Computed values

1. MgTaPt2 in P4/mmm: rev-vdW-DF2 (remark: doubtful: it includes the strain energy of another functional's geometry) formation energy from the elements -0.73 eV/atom
2. Ni6AuZn5 in P2/m: HSE06 N(E) within ~0.4 eV of EF 0.248 states/eV per atom